compound	symmetry	system	functional	remark	result
monoclinic Pt3In	C2/m	neutral hydrogen interstitial, simulation box of 32 atoms	GGA-PBEsol	-	D(E) averaged from about 0.4 eV below to about 0.4 eV above E_F 0.600 states/eV per atom
monoclinic SnSi6C(010)	Cm	7.3 Å thin film	TPSS	doubtful: it includes the strain energy of another functional's geometry	surface energy per unit area 0.94 J m⁻²
CuNiO2	-	film with its surfaces parallel to the (100) planes, approximately 7 Å thick, indexed in the ordered unit cell, with Ag on the outermost Cu sites	GGA-PBEsol	-	electron work function 6.08 eV
hexagonal Rb6HgS4	P6_3mc	bromine atom occupying a sulfur lattice site (8-fold site), substituted fraction x = 1/16	r²SCAN	-	unit-cell parameter a 10.51 Å; lattice constant c 8.020 Å; average distance from the dopant site to its nearest neighbor 3.332 Å; atomic volume change ΔΩ/Ω_0 2.096 %
orthorhombic NiGa2O4	Imma	-	r²SCAN	not the ground state	largest on-site spin moment 1.668 μ_B
Y2PdGe	Amm2	(110) surface, 11.5 Å film	rMS-RPBEl	doubtful: it includes the strain energy of another functional's geometry	surface energy per unit area 1.03 J m⁻²
trigonal HgSbP	P3m1	bismuth atom occupying an antimony lattice site, substituted fraction x = 1/9	r²SCAN	-	substitutional energy 0.04 eV
monoclinic CsZnAs(010)	C2/m	4.2 Å thin film	HSE12s	-	theoretical lowest direct bandgap 0.755 eV